Simulation summary

With r²SCAN+SOC, we obtain for HfSiTe [P4/nmm] (remark: The undoped crystal's own electrons and holes change the coefficient by 10 μV/K or more up to 10²¹ per cm³ at 300 K, up to 10²¹ at 600 K and up to 10²¹ at 900 K, and the second set's often at heavier doping and lower temperature too. Those values, of which some even have their sign reversed, hang on the overlap, and on giving electrons and holes the same relaxation time. r2SCAN can close a real gap. HSE06 gives these bands no gap) an undoped Seebeck coefficient at 600 K of -4 uV/K. With r²SCAN+SOC, we obtain for trigonal GST225 (remark: The undoped crystal's own electrons and holes change the coefficient by 10 μV/K or more up to 10¹⁸ per cm³ at 300 K, up to 10¹⁹ at 600 K and up to 10²⁰ at 900 K, and the second set's often at heavier doping and lower temperature too. Those values hang on the gap, and on giving electrons and holes the same relaxation time. r2SCAN usually makes a gap too narrow. HSE06 gives these bands a gap of 0.25 eV) an intrinsic S_aa(600 K) of 71 uV/K, an intrinsic S_aa(900 K) of 42 uV/K and a S_c (undoped, 900 K) of 170 uV/K. With r²SCAN+SOC, we obtain for K2NaBP2 [#12] a Seebeck coefficient S of the undoped material in its most conductive direction at 900 K of 483 uV/K, a zero-doping Seebeck coefficient at 900 K in the second most conductive principal direction of -942 uV/K and a thermopower S at 900 K (undoped, direction of third-highest electrical conductivity) of -712 uV/K. Calculations on Bi2Ge2Se5 [#164] with HSE06+SOC yield an intrinsic S_aa(600 K) of 3 uV/K and an intrinsic S_aa(900 K) of 8 uV/K. Calculations on K2Mg5Sn3 [#139] with r²SCAN+SOC (remark: The undoped crystal's own electrons and holes change the coefficient by 10 μV/K or more up to 10²¹ per cm³ at 300 K, up to 10²¹ at 600 K and up to 10²¹ at 900 K, and the second set's often at heavier doping and lower temperature too. Those values, of which some even have their sign reversed, hang on the overlap, and on giving electrons and holes the same relaxation time. r2SCAN can close a real gap. HSE06 gives these bands no gap) yield an undoped Seebeck coefficient at room temperature of 0 uV/K. With r²SCAN+SOC, we obtain for Nb2S9 [#2] (remark: The undoped crystal's own electrons and holes change the coefficient by 10 μV/K or more up to 10¹⁸ per cm³ at 900 K, and the second set's often at heavier doping and lower temperature too. Those values hang on the gap, and on giving electrons and holes the same relaxation time. r2SCAN usually makes a gap too narrow. HSE06 gives these bands a gap of 2.04 eV) a thermopower S at 600 K (undoped, direction of third-highest electrical conductivity) of 79 uV/K and a thermopower S at 900 K (undoped, direction of third-highest electrical conductivity) of 54 uV/K. Calculations on InSbTe2 [#160] with HSE06+SOC yield an undoped Seebeck coefficient at room temperature of -9 uV/K, an undoped Seebeck coefficient at 600 K of 9 uV/K and an undoped Seebeck coefficient at 900 K of 3 uV/K. With HSE06+SOC, we obtain for W3MoS8 [#187] an intrinsic S_aa(600 K) of -185 uV/K. With r²SCAN+SOC, we obtain for platinum(IV) pyrophosphate [#14] an undoped Seebeck coefficient at 900 K of -994 uV/K. Calculations on WNiP2 [P63/mmc] with r²SCAN+SOC (remark: The undoped crystal's own electrons and holes change the coefficient by 10 μV/K or more up to 10²¹ per cm³ at 300 K, up to 10²¹ at 600 K and up to 10²¹ at 900 K, and the second set's often at heavier doping and lower temperature too. Those values, of which some even have their sign reversed, hang on the overlap, and on giving electrons and holes the same relaxation time. r2SCAN can close a real gap. HSE06 gives these bands no gap) yield an undoped Seebeck coefficient at 900 K of -7 uV/K. With r²SCAN+SOC, we obtain for La3CuSnS7 [#173] an undoped Seebeck coefficient at 900 K of -693 uV/K. Calculations on Sc2O2Se [P63/mmc] with HSE06+SOC yield an undoped Seebeck coefficient at 900 K of 65 uV/K. Calculations on Bi6GeTe10 [R-3m] with r²SCAN+SOC (remark: The undoped crystal's own electrons and holes change the coefficient by 10 μV/K or more up to 10¹⁹ per cm³ at 300 K, up to 10²⁰ at 600 K and up to 10²⁰ at 900 K, and the second set's often at heavier doping and lower temperature too. Those values, of which some even have their sign reversed, hang on the gap, and on giving electrons and holes the same relaxation time. r2SCAN usually makes a gap too narrow. HSE06 gives these bands a gap of 0.02 eV) yield an undoped Seebeck coefficient at room temperature of -11 uV/K and an undoped Seebeck coefficient at 600 K of 3 uV/K. Calculations on Ba2SnSbAs [#11] with r²SCAN+SOC (remark: The undoped crystal's own electrons and holes change the coefficient by 10 μV/K or more up to 10¹⁹ per cm³ at 300 K, up to 10²⁰ at 600 K and up to 10²⁰ at 900 K, and the second set's often at heavier doping and lower temperature too. Those values, of which some even have their sign reversed, hang on the gap, and on giving electrons and holes the same relaxation time. r2SCAN usually makes a gap too narrow. HSE06 gives these bands a gap of 0.28 eV) yield a thermopower S at room temperature (undoped, direction of third-highest electrical conductivity) of 6 uV/K. With HSE06+SOC, we obtain for InGa5As4 [#160] an undoped Seebeck coefficient at 600 K of 0 uV/K. With r²SCAN+SOC, we obtain for Ru2Si3 [Pbcn] (remark: The undoped crystal's own electrons and holes change the coefficient by 10 μV/K or more up to 10¹⁸ per cm³ at 900 K, and the second set's often at heavier doping and lower temperature too. Those values hang on the gap, and on giving electrons and holes the same relaxation time. HSE06 gives these bands a gap of 1.08 eV) an undoped Seebeck coefficient at room temperature of 650 uV/K. Calculations on discandium trisulfide [#15] with r²SCAN+SOC yield an undoped Seebeck coefficient at 600 K of -316 uV/K. With r²SCAN+SOC, we obtain for YAgSn2Se4 [P2/m] (remark: The undoped crystal's own electrons and holes change the coefficient by 10 μV/K or more up to 10¹⁸ per cm³ at 600 K and up to 10¹⁹ at 900 K, and the second set's often at heavier doping and lower temperature too. Those values hang on the gap, and on giving electrons and holes the same relaxation time. r2SCAN usually makes a gap too narrow. HSE06 gives these bands a gap of 0.90 eV) a zero-doping Seebeck coefficient at room temperature in the second most conductive principal direction of 620 uV/K. Calculations on BaP10 [Cmc21] with HSE06+SOC yield an intrinsic S_aa(900 K) of 13 uV/K and a S_c (undoped, 900 K) of -40 uV/K. Calculations on W3MoSe6S2 [#156] with r²SCAN+SOC (remark: The undoped crystal's own electrons and holes change the coefficient by 10 μV/K or more up to 10¹⁸ per cm³ at 600 K and up to 10¹⁹ at 900 K, and the second set's often at heavier doping and lower temperature too. Those values, of which some even have their sign reversed, hang on the gap, and on giving electrons and holes the same relaxation time. r2SCAN usually makes a gap too narrow. HSE06 gives these bands a gap of 0.78 eV) yield a S_c (undoped, 300 K) of 1128 uV/K, a S_c (undoped, 600 K) of 750 uV/K and a S_c (undoped, 900 K) of 557 uV/K. Calculations on Hf2N2Se [P63/mmc] with HSE06+SOC yield an undoped Seebeck coefficient at 600 K of -233 uV/K and an undoped Seebeck coefficient at 900 K of -192 uV/K. With r²SCAN+SOC, we obtain for BiSeI [Pnma] (remark: The undoped crystal's own electrons and holes change the coefficient by 10 μV/K or more up to 10¹⁸ per cm³ at 900 K, and the second set's often at heavier doping and lower temperature too. Those values hang on the gap, and on giving electrons and holes the same relaxation time. r2SCAN usually makes a gap too narrow. HSE06 gives these bands a gap of 1.39 eV) a S_c (undoped, 900 K) of -39 uV/K. With HSE06+SOC, we obtain for SrSn4Te5 [Immm] a Seebeck coefficient S_b of the undoped material at 600 K of -19 uV/K and a Seebeck coefficient S_b of the undoped material at 900 K of -29 uV/K. Calculations on Ca2Sc2Si2O [#139] with HSE06+SOC yield an undoped Seebeck coefficient at room temperature of -18 uV/K, an undoped Seebeck coefficient at 600 K of 5 uV/K and an undoped Seebeck coefficient at 900 K of 17 uV/K.